First-principles data

1. Ti₆AuIn (space group Pm3̄, cubic): anisotropic Eliashberg theory in PBEsol superconducting transition temperature from anisotropic Eliashberg theory 1.8 K
2. Ca₂C (space group C2/m, monoclinic): anisotropic Eliashberg theory in PBEsol superconducting transition temperature from anisotropic Eliashberg theory 0.0 K